PBEsol predicts that LiCuAl₂S₄ in I4̄, no. 82 (at the lattice parameters of LiCuAl₂Se₄) has a static permittivity of 9.3.